* K4Pb2P2BrCl (Immm, orthorhombic): WC (remark: doubtful: it includes the strain energy of another functional's geometry) energy of mixing ΔE_mix (reference states: K2PbPCl and K2PbPBr, both in space group Cmmm) -2.193 meV per atom